DFT results

According to rev-vdW-DF2, scandium bromide (ScBr3) (space group R-3) (remark: has imaginary modes) has a d_min(Br-Sc) of 2.653 Å.